Simulation summary

crystal & system & functional & remark & depth of the projectile (at 12.5 fs) [Å] & depth of the projectile (at 15.7 fs) [Å] & depth of the projectile (at 34.3 fs) [Å] & depth of the projectile (at 44.2 fs) [Å] & depth of the projectile (at 52.7 fs) [Å] & depth of the projectile (at 78.7 fs) [Å] \\
\hline
bare W(100) & one impact of a neutral 25 eV He atom, incident along the normal, on a line that passes 1.46 Å from W at the top and 1.59 Å from W at the top, slab at 0 K, depths below the host's highest atom, negative above it & r²SCAN molecular dynamics & one trajectory, not a mean & 0.70 & 1.19 & 2.88 & 3.88 & 2.30 & -0.40 \\